Calculated properties

[HSE06] oxygen vacancy near the a-HfO₂/a-InGa₃Zn₂O₈ interface, 6.3 Å into the a-InGa₃Zn₂O₈ from interface 1 (remark: one site in one model; shallow levels aren't counted; a nearby site is lower; a lower state of another sort isn't counted; a lower structure may be missing): stable charge state at the VBM of amorphous InGa₃Zn₂O₈ = 2 e, q(E_F = E_CBM), a-InGa₃Zn₂O₈ = 0.00 e